Calculations on a (100)-oriented PtZnAl<sub>4</sub> surface (space group I422, #97) (9.2 Å film) with LDA yield a mean distance to the nearest neighbour of 2.504 Å, a distance between the film's outermost nuclei of 7.495 Å and a shortest distance between two atoms of 2.459 Å.